Computed values

Within LAK on r²SCAN geometries, an O atom (bonded to 1 Ga and 2 Zn at 1.87 to 1.96 Å) in amorphous Ga-Zn-O with Ga:Zn = 2:1 (no defects, quench #8) (remark: such values missed their lab check; a learned potential made the glass; the sign means little, as η is near 1) is found to have a ¹⁷O NMR quadrupolar coupling parameter C_Q of -3.59 MHz. Within r²SCAN ΔSCF, an O atom (neighbours Zn at 1.94 Å (which has 3 O), Zn at 2.01 Å (4 O), Zn at 2.01 Å (5 O), Zn at 2.04 Å (4 O); 3.33 Å from the defect) at interstitial H (charge -1; as H on metal; nearest metals Zn at 1.7 Å, Zn at 1.7 Å, Zn at 2.6 Å, In at 2.6 Å and In at 3.3 Å) in amorphous In-Zn oxide (In:Zn = 1:5) (remark: not checked against measurements; a learned potential made the glass; usually not the lowest form at this charge; without the cell's charged background, about 0.2 eV higher per unit of positive charge) is found to have an O 1s core-level binding energy shift relative to the O average in the defect-free film of 0.30 eV. Within ωB97M-V/SMD//B3LYP-D4 with 12 explicit outer waters, aqueous [Cd(C2H3O2)2(H2O)3] (pentagonal bipyramidal, singlet, ligand bound by 4 carboxyl O; ligand, in any protonation state: acetate) is found to have a Σq_IAO(outer H2O) of 0.01 e. Within HISS, a Ge-for-Hf substitution (Ge_Hf) in ordered Hf0.5Zr0.5O2 in Pc (total spin moment of 1 μB in the -1 charge state and 0 μB in the -2 charge state) (remark: one charge is never the lowest (negative U); such values missed their lab check) is found to have a vertical transition energy for radiative electron capture, initial charge state -1 of 0.83 eV and a vertical optical ionization energy, electron to the conduction band, initial charge state -2 of 3.63 eV. Within DD-r²SCAN, a Cr-for-La substitution (Cr_La) in hexagonal La2O3 (total spin moment of 1 μB in the +4 charge state and 0 μB in the +3 charge state) (remark: an unsure charge correction) is found to have a mass-weighted lattice relaxation ΔQ between the +4 and +3 charge states of 3.55 amu^½ Å and a max. atomic displacement, +4/+3 of 0.25 Å. The etch step (*N)SiCl3 + HF(g) → *NH + SiCl3F(g) (HF breaking the last Si-N back bond; once the site has reacted with 2 HCl) on β-phase Si3N4 (0001) surface functionalized with chlorine at 6.0 atoms/nm² and NH at 6.0 groups/nm² (1.50 nm² surface cell) was studied in r²SCAN+rVV10 (remark: this method missed its lab check on barriers; a higher saddle may lie on the way; includes the strain of a crowded layer), where its ΔE‡ relative to the adsorbed reactants equals 0.78 eV, its transition-state energy relative to the separated reactants equals 0.46 eV, its reverse barrier from the adsorbed products equals 2.56 eV and its overall reaction barrier, taken as the greatest climb from any state to a later one on the energy profile including desorption equals 0.78 eV. gaseous PMe2(NHMe) (name: dimethyl(methylamino)phosphine) was studied in G0W0@ωB97X-D3(BJ)//ωB97X-D3(BJ) (remark: not checked against measurements), where its IE of occupied level 12, numbered from the top with degenerate levels merged equals 22.1 eV, its IE of occupied level 13, numbered from the top with degenerate levels merged equals 23.5 eV and its IE of occupied level 14, numbered from the top with degenerate levels merged equals 27.6 eV. Within r²SCAN+rVV10, the band of the symmetric C-H stretch of CH3 bonded to C (2 modes per cell) at the reacting site after the step O-H* + Hf(MeCp)2Me(OMe) → O-Hf(MeCp)2Me* + MeOH on hydroxylated (101) face of α-cristobalite SiO2 with 4.9 OH nm⁻² present as single silanols (cell area 1.6 nm²) (remark: such values missed their lab check in r2SCAN+rVV10; the product may have lower forms) is found to have an intensity-weighted mean harmonic frequency of 3014 1/cm, an anharmonic vibrational frequency in the Morse approximation of 2884 1/cm and a harmonic vibrational frequency upon H-to-D isotopic substitution of 2169 1/cm. N on Si's site near the interface of nitrided SiO2 on Si(001) (depth in Si = 4.2 Å, relative to interface 1) was studied in HISS (remark: one site in one model; shallow levels aren't counted), where its equilibrium charge state at EF = E_VBM of Si equals 1 e and its stable defect charge at the n-type limit of the Si gap (EF = E_CBM) equals -1 e. Within r2SCAN, the F-Ti pair (F_O–Ti_Hf) in monoclinic HfO2 in P21/c (O site with Hf coordination number 3 and average bond distance 2.08 Å, supercell moment 1 μB for charge 0, 2 μB for charge -1) (remark: this method missed its lab check) is found to have a trap level Et − Ev (0/−) of 4.11 eV and a trap depth Ec − Et (0/−) of 0.47 eV. Within r2SCAN, carbon diffusion along the CSL heterointerface of Mo(110) and Ti-terminated TiN(111) (14:13 lattice match, 0.8° rotation, strains of 0.2% and -2.7% in TiN) (remark: this method missed its lab check; an idealized interface) is found to have a sum of migration energy along [-111] and any defect formation energy of 2.40 eV, a sum of migration energy along [1-12] and any defect formation energy of 2.40 eV, an activation energy in the easiest direction minus the bulk value of 1.08 eV and an activation energy in the easiest direction minus the bulk value, plus the segregation energy of -1.24 eV. Within r2SCAN, an O atom (neighbours Ga at 1.83 Å (which has 4 O), Zn at 1.93 Å (4 O), Zn at 1.98 Å (4 O); 2.61 Å from the defect) at interstitial H (charge -1; as H on metal; nearest metals Ga at 1.6 Å, Ga at 2.0 Å, Ga at 2.9 Å, In at 3.0 Å and Zn at 3.3 Å) in amorphous InGaZnO_x (In/Ga/Zn molar ratio 1/3/6) (remark: not checked against measurements; a learned potential made the glass; usually not the lowest form at this charge; without the cell's charged background, about 0.2 eV higher per unit of positive charge; with the core hole its sign may differ) is found to have an O 1s binding energy shift without final-state effects, relative to the O average in the defect-free film of -0.46 eV and an O 1s binding energy shift without final-state effects, relative to the same atom in the absence of the defect of -0.87 eV. subsurface interstitial H under the Al-terminated NiAl(100) surface (1.5 H atoms/nm², most stable site 2.15 to 4.3 Å deep) was studied in RPBE on rescaled rev-vdW-DF2 geometries (remark: the same calculation in rev-vdW-DF2 missed its lab check on pure metals), where its ΔE vs. H(ads) equals 1.33 eV. Within rev-vdW-DF2, S substituting for one Si atom in the top layer of the Ni/Si-terminated NiSi(010) surface (b < a < c setting) (remark: this method missed its lab check on pure metals) is found to have a substitution energy of S for Si (S referenced to gas-phase H2S minus H2, Si to solid Si) of -0.84 eV and an energy of segregation from the corresponding site 5.0 Å deep to this site (negative if favorable) of -1.65 eV. Within a collision-limit estimate on ωB97M-V//PBE0-D3(BJ), the gas-phase reaction [ZnMe(OH)]2 → 2 ZnMe(OH) (remark: not checked against measurements) is found to have an upper limit of log10 k∞ (k∞ in s⁻¹) at 200 °C of 2.8. Within HSE06, the vacancy-H pair (V_Si–H_i) in 3C-SiC in F-43m (ground-state structure at each charge state q) (remark: the spin is unsure; not checked against measurements) is found to have a lowest eigenvalue of the elastic dipole tensor in charge state -1, with the Fermi level at the VBM (positive for lattice expansion) of 3.1 eV, a middle eigenvalue of the elastic dipole tensor, charge state -1, EF at the valence band maximum (positive for lattice expansion) of 3.1 eV and a highest principal component of the elastic dipole tensor, P_max (charge state -1, Fermi level at the valence band maximum, positive for expansion of the host) of 7.0 eV. Within r2SCAN, an O atom (bonded to 3 Ga; to 3 Ga and 1 Zn without the defect; 2.38 Å from the defect) at an O vacancy holding one H (charge +1; as H on metal; the missing O was bonded to 3 In and 1 Ga; nearest metals In at 2.3 Å, In at 2.4 Å, Ga at 2.4 Å, In at 2.5 Å and Ga at 2.8 Å) in amorphous InGaZnO_x (In/Ga/Zn molar ratio 2/3/1) (remark: not checked against measurements; a learned potential made the glass; without the cell's charged background, about 0.2 eV higher per unit of positive charge; with the core hole its sign may differ) is found to have an O 1s binding energy shift without final-state effects, relative to the O average in the defect-free film of 0.70 eV and an O 1s binding energy shift without final-state effects, relative to the same atom in the absence of the defect of 0.39 eV. A Ga atom (bonded to 4 O at 1.87 to 1.90 Å) in amorphous In-Ga-O with In:Ga = 1:5 (no defects, quench #4) was studied in LAK on r²SCAN geometries (remark: such values missed their lab check; a learned potential made the glass), where its ⁷¹Ga quadrupolar coupling constant C_Q equals -17.2 MHz. Within r²SCAN on HSE06 geometries, the C-Mg pair (C_O–Mg_Zr) in monoclinic ZrO2 (charge +1, spin 1/2, on the O site with 3 Zr at a mean 2.09 Å, about C1 symmetry, nucleus: Zr with 7 O at 2.10 to 2.20 Å, 3.36 Å from the atom with the most spin) (remark: this charge is never the stable one) is found to have a ⁹¹Zr quadrupole coupling constant CQ of -29.1 MHz and a N↑ − N↓ in the atom's Voronoi cell of 0.011 electrons. Within PBE0-D3(BJ)//ωB97X-D3(BJ), the gas-phase DEA channel yielding tBu⁻ and NbF4 from Nb(tBu)F4 (remark: not checked against measurements) is found to have a thermodynamic energy threshold E_thr at 0 K of 2.13 eV. Within r²SCAN+rVV10, the etch step (*Si)(*SiH)2Si(NH2) + H2O(g) → (*Si)(*SiH)Si(NH2)(OH) + *SiH2 (H2O breaking the Si-Si chain bond) on Si(110), with one H on each top Si atom (1.25 nm² cell) is found to have a Si-O distance at the transition state (a bond that the reaction forms) of 1.88 Å, a Si-H distance at the transition state (a bond that the reaction forms) of 1.70 Å, an oxygen–hydrogen separation in the transition state for the bond that breaks of 1.39 Å, a TS bond distance of the Si–Si bond cleaved in the reaction of 2.73 Å and a lower bound on the imaginary frequency of the transition state of 978 1/cm. Within DD-RSH-CAM, a Rh-for-Al substitution (Rh_Al) in YAG (Y3Al5O12) in Ia-3d (16a site, CN = 6 (O), d_avg = 1.92 Å) is found to have a dNN(Rh–O) at q = 0 of 2.02 Å, a Rh displacement from the ideal lattice site, charge state 0 of 0.00 Å, a dNN(Rh–O) at q = -1 of 2.08 Å, a Rh displacement from the ideal lattice site, charge state -1 of 0.00 Å, a dNN(Rh–O) at q = -2 of 2.29 Å and a Rh displacement from the ideal lattice site, charge state -2 of 0.01 Å. The reaction Mn(Me2amd)* + Cl* + H(Me2amd)(g) → Mn(Me2amd)2* + HCl(g) (Me2amd = N,N'-dimethylacetamidinate) at a top Mn atom (originally bonded to 5 Cl) on MnCl2 (10-14) (1.58 nm² surface cell) was studied in RPBE//r²SCAN+rVV10 (remark: not checked against measurements), where its ΔE_uptake of the ligand equals 1.30 eV. An O atom (bonded to 2 Ga and 1 Zn; 3.60 Å from the defect) at interstitial H (charge -1; as a hydroxyl; nearest metals Ga at 2.4 Å, In at 2.7 Å, Ga at 3.0 Å, Ga at 3.3 Å and Ga at 3.4 Å) in amorphous In-Ga-Zn oxide (In:Ga:Zn = 1:4:1) was studied in r2SCAN (remark: not checked against measurements; a learned potential made the glass; metals trap two of the electrons, and in HSE06 such forms are almost never as stable as charge +1; includes a lasting rearrangement of the glass; without the cell's charged background, about 0.2 eV higher per unit of positive charge; with the core hole its sign may differ), where its O 1s binding energy shift without final-state effects, relative to the O average in the defect-free film equals 0.02 eV and its O 1s binding energy shift without final-state effects, relative to the same atom in the absence of the defect equals 0.33 eV. the reaction Al(C2H5)3* → Al(C2H5)2* + C2H5* on Al-terminated RuAl(100) precovered with 1.9 PF3 per nm² (surface cell area 1.07 nm²) was studied in harmonic transition-state theory on optB88-vdW//rev-vdW-DF2 (remark: the same calculation in rev-vdW-DF2 missed its lab check on clean surfaces' barriers; an adsorbed state may be short-lived; no saddle, and the path may rise further; may be too fast, as any rise to the separated fragments isn't counted), where its log10(kf/s⁻¹) at 200 °C equals 7.1, its log10(kf/s⁻¹) at 300 °C equals 8.0 and its log10(kf/s⁻¹) at 400 °C equals 8.6. A Hf atom (bonded to 4 Cl, and to 2 O of the surface) of intact adsorbed HfCl4 on OH/H-terminated Ge(100)-(2×1) (one of each per dimer, all OH on the same side of the dimer row) (0.78 nm⁻² coverage) was studied in HSE06 ΔSCF on r²SCAN+rVV10 geometries (remark: its lab check passed, but had no case like this; its calibration, in a metal, may not carry over; at best metastable, as a reacted form is lower; less sure, as electrons probably drifted into a level that the hole pulls down; less sure for a transition metal in a compound), where its Hf 4f7/2 binding energy (referenced to the vacuum level of the adsorbate-free surface, calibrated to one measured line) equals 21.61 eV. the transition state for diffusion of F into the Al/Co-terminated CoAl(110) surface (the most weakly bound atom of an adsorbed layer of 4.4 F atoms/nm² (3 per cell), with the others left on the surface, between its most stable site on the surface and that up to 2.15 Å deep) was studied in rev-vdW-DF2, where its maximal host-lattice displacement u_max produced jointly by all F atoms in the cell equals 0.68 Å and its substrate deformation energy per supercell caused by all its F atoms equals 1.85 eV. Within RPBE//rev-vdW-DF2, the reaction Ru(C2H5)Cp(CO)2* + O* → Ru(C2H4)Cp(CO)2* + OH* on Ru(10-11) (remark: the barrier may be far too high, as the path may not begin at the reactant's lowest pose; only an estimate, as no saddle converged; further bonds break past the saddle) is found to have a reaction barrier referenced to the separately adsorbed reactants of 1.44 eV. Within r²SCAN+rVV10//rev-vdW-DF2, CH3CH2OH* → CH3CHOH* + H* on Pt(111) (remark: not checked against measurements) is found to have a ΔE_rxn (species adsorbed separately) of -0.41 eV. Within RPBE//rev-vdW-DF2, the reaction Ir(MeCp)(chd)* → Ir(chd)* + (MeCp)* on Ir(100) (chd: 1,3-cyclohexadiene) (remark: an adsorbate's ring lies on the surface, and has nearly left its metal) is found to have an activation energy (Ea) relative to the adsorbed reactant state of 0.43 eV. the gas-phase abstraction SiH(N(CH3)2)3 + O → SiH(N(CH2)(CH3))(N(CH3)2)2 + OH was studied in PW6B95-D3(BJ)//ωB97X-D3(BJ) (remark: the same calculation in ωB97M-V missed its lab check on activation energies), where its Δ‡H at 298 K (triplet PES, referenced to separated reactants) equals -20.4 kJ mol⁻¹. Within RPBE//rev-vdW-DF2, Si3H8(ads) → SiH3SiH2SiH2(ads) + H(ads) on Si-terminated TaSi2(10-12), CH3O-precovered at 7.9 nm⁻² (surface cell area 1.53 nm²) (remark: the layer has a lower arrangement that the search missed; the surface itself rearranges; counts from the reactant's rearranged layer; the top may be too high, as its layer is in a higher form than the reactant's; the search may have missed a lower arrangement of the layer; may include a further rebuilding of the surface; getting through the layer probably has a higher barrier) is found to have a transition-state level on the energy profile, with the gas-phase reactant as zero of 2.54 eV.